DFT results

Crystal, Space group, System, Functional, Remark, Binding energy (positive if they attract) (Si_Hf(-2) + W_Hf(-1) + e⁻ → Si_Hf–W_Hf(-4)) [eV]
monoclinic HfO2, P21/c, Si on Hf's site next to W on Hf's site, HSE, some electrons of Si_Hf(-2) may be the host's own, -0.43